crystal & case & functional & remark & result \\
\hline
non-crystalline SiO$_{2}$ with 4.1 surface OH groups per square nanometer & bis(cyclopentadienyl)nickel adsorbed on a full inhibitor layer of (dimethylamino)trimethylsilane (bound by SiMe3(NMe2) + H* → SiC3H9* + C2H7N; 2.8 per nm²), less one molecule per cell,, supercell area 1.45 nm², p$_{gas}$ = 10 Pa & transition-state theory on ωB97M-V//r2SCAN+rVV10 & not checked against measurements; one patch of a glass that a learned potential made; the slab has a lower form; with estimated vibrations & base-10 logarithm of the equilibrium fractional coverage of the intact adsorbate at 250 °C, without reactions -5.7 \\
non-crystalline HfO$_{2}$ with 6.7 surface OH groups per square nanometer & reaction OH* + BuSH → SBu* + H2O (BuSH = butanethiol), supercell area 1.19 nm², p$_{gas}$ = 10 Pa & transition-state theory on optB88-vdW//r2SCAN+rVV10 & r2SCAN+rVV10 missed its lab check on sticking probabilities; one patch of a glass that a learned potential made & Arrhenius activation energy for reaction from the adsorbed state (250 °C) 0.58 eV; log10 of the rate constant from the adsorbed state in s⁻¹ at 250 °C 7.1; log10 of the rate constant of the reverse reaction in s⁻¹ at 250 °C 9.1; lg of the reactive collision probability at the surface at 250 °C -1.3 \\
bare cubic TaN(100), distorted & reaction Ru(dmbd)(CO)3 → C9H9O3Ru* + H* (by C-H scission, with the H going to the surface's N; Ru(dmbd)(CO)3 = tricarbonyl(2,3-dimethylbutadiene)ruthenium), 1.54 nm² cell & r2SCAN+rVV10 & a structure isn't fully relaxed; the ideal slab's distortion is peculiar to this cell & H–N separation at the saddle point for the bond that forms 1.26 angstrom; d$_{TS}$(C–H) of the bond cleaved in the reaction 1.53 angstrom; lower bound on the saddle-point imaginary frequency 1327 cm⁻¹ \\
bare TiN(100) & reaction [C6H5N]H* + ZnEt2 → [C6H5N]ZnEt* + C2H6 (ZnEt2 = diethylzinc) at a full inhibitor layer of aniline (bound by aniline → C6H6N* + ½ H2; 4.5 per nm²), less one molecule per cell,, 1.78 nm² cell & optB88-vdW//r2SCAN+rVV10 & not checked against measurements & saddle-point energy relative to the isolated reactants 0.84 eV; ΔE$_{rxn}$ (separated reactants → separated products) -1.33 eV \\
bare W(110) & reaction Y(MeCp)3 → C18H20Y* + H* (by C-H scission; Y(MeCp)3 = tris(methylcyclopentadienyl)yttrium) at a full inhibitor layer of aniline (bound by aniline → C6H6N* + ½ H2; 2.7 per nm²), less one molecule per cell,, 1.48 nm² cell & rev-vdW-DF2//r2SCAN+rVV10 & not checked against measurements & ΔE, separated reactants → adsorbed products -1.59 eV \\
clean Cu(111) & (2,4-dimethylpentadienyl)(ethylcyclopentadienyl)ruthenium adsorbed on a full inhibitor layer of acetylacetone (enol) (bound by Hacac → C5H7O2* + ½ H2; 2.7 per nm²), 1.48 nm² supercell & r2SCAN+rVV10 & - & shortest H···H distance between the molecule and an inhibitor 2.22 angstrom; vertical position of the precursor's Ru atom relative to the topmost non-hydrogen atom of the unperturbed layer, positive above 3.0 angstrom; net molecular charge in the adsorbed state (Bader partitioning) 0.01 e \\
clean Ru(0001) & reaction Ru(tmm)(CO)3 → C7H5O3Ru* + H* (by C-H scission; Ru(tmm)(CO)3 = tricarbonyl(trimethylenemethane)ruthenium) at a full inhibitor layer of 1,3-diisopropylimidazol-2-ylidene (bound by IiPr → C9H15N2* + ½ H2; 1.9 per nm²), less one molecule per cell,, supercell area 1.57 nm², p$_{gas}$ = 10 Pa & transition-state theory on optB88-vdW//r2SCAN+rVV10 & not checked against measurements; other bonds change too; with estimated vibrations & log10 of the rate constant from the adsorbed state in s⁻¹ at 250 °C 12.4 \\
β-Si3N4(0001) with 6.0 OH and 6.0 NH per nm², carrying the product of O-H* + Ru(EtCp)(dmpd) → O-Ru(EtCp)* + Hdmpd & reaction Ru(EtCp)* + H2 → RuH* + EtCpH, 1.50 nm² cell, gas at 10 Pa & transition-state theory on ωB97M-V//r2SCAN+rVV10 & not checked against measurements; a lower path may exist; includes a rearrangement of the surface; the reference surface relaxed to a lower form; the slab has a lower form; with estimated vibrations & log10 of the rate constant from the adsorbed state in s⁻¹ at 250 °C -2.1 \\